AlBC (P-6m2) was studied in r2SCAN meta-GGA, where its unit-cell parameter a equals 2.724 angstrom, its calculated density equals 2.891 g/cm3 and its nearest-neighbor distance averaged over all atoms equals 1.956 angstrom.
HfSnO4 (hafnium tin oxide) (P2_1/m) ((010) in-plane biaxial strain of -1%) was studied in DFT (PBEsol), where its unit-cell parameter a equals 5.382 angstrom, its b-axis lattice constant equals 3.473 angstrom, its lattice constant c equals 7.453 angstrom, its calculated density equals 8.779 g/cm3, its nearest-neighbor distance averaged over all atoms equals 2.039 angstrom and its d_min(Hf–first shell) equals 2.024 angstrom.
InAl5N6 (indium aluminum nitride) (Cm) (-1% axial strain in the [100] direction) was studied in DFT (PBEsol), where its unit-cell parameter a equals 16.42 angstrom, its b-axis lattice constant equals 3.180 angstrom, its lattice constant c equals 5.130 angstrom, its calculated density equals 4.138 g/cm3, its nearest-neighbor distance averaged over all atoms equals 1.902 angstrom and its d_min(N–first shell) equals 1.840 angstrom.
2H-tungsten diselenide (P6_3/mmc) ((0001) in-plane biaxial strain of +1%) was studied in PBE+D3(BJ), where its unit-cell parameter a equals 3.314 angstrom, its lattice constant c equals 12.74 angstrom, its calculated density equals 9.370 g/cm3, its nearest-neighbor distance averaged over all atoms equals 2.542 angstrom, its d_min(W–first shell) equals 2.542 angstrom and its longest W–X distance (X = first-shell neighbor) equals 2.542 angstrom. In experiments on unstrained WSe2 (2H, P63/mmc), the density is 9.4 g/cm³. In experiments on unstrained WSe2 (P63/mmc), a = 3.3 Å.
Within DFT (PBEsol), GaAlN2 (P3m1) (-1.5% biaxial strain in the (0001) plane) is found to have a unit-cell parameter a of 3.100 angstrom, a lattice constant c of 15.40 angstrom, a calculated density of 4.848 g/cm3, a nearest-neighbor distance averaged over all atoms of 1.898 angstrom, a d_min(N–first shell) of 1.887 angstrom and a longest N–X distance (X = first-shell neighbor) of 1.956 angstrom.
Within PBE+U, Li2ReNi3O8 (lithium rhenium nickel oxide) (R-3m) is found to have a unit-cell parameter a of 5.933 angstrom and a lattice constant c of 14.88 angstrom.
Within r2SCAN+D3(BJ), H2CdO2 (P-3m1) (+0.5% biaxial strain in the (0001) plane) is found to have a unit-cell parameter a of 3.529 angstrom, a lattice constant c of 4.545 angstrom, a calculated density of 4.960 g/cm3, a nearest-neighbor distance averaged over all atoms of 1.237 angstrom, a d_min(H–first shell) of 0.968 angstrom and a longest H–X distance (X = first-shell neighbor) of 0.968 angstrom. As measured, unstrained H2CdO2 (CdI2 type, P-3m1) has a = 3.48, c = 4.67 Å. As measured, unstrained H2CdO2 (hexagonal, P-3m1) has a density of 4.79 g/cm³.
A 2D form of HfSn2SSe5 (+0.5% uniaxial strain along the shortest lattice vector) was studied in DFT (PBE), where its unit-cell parameter a equals 3.826 angstrom, its b-axis lattice constant equals 19.90 angstrom, its nearest-neighbor distance averaged over all atoms equals 2.679 angstrom, its separation of the outermost nuclei along the surface normal equals 3.219 angstrom, its d_min(Sn–first shell) equals 2.621 angstrom and its longest Sn–X distance (X = first-shell neighbor) equals 2.781 angstrom.